Computed values

magnesium selenide (MgSe) (I-43m) by DFT-PBEsol → energy at which optical absorption first reaches 10 per micrometre 3.891 eV, reflectivity R(λ = 589 nm) 13.89 %, 589 nm refractive index 2.189, extinction coefficient at 589 nm 0.000, 193 nm refractive index 2.152, extinction coefficient at 193 nm 1.802 [observed: MgSe (phase not stated): refractive index = 2.42 (at 589 nm)]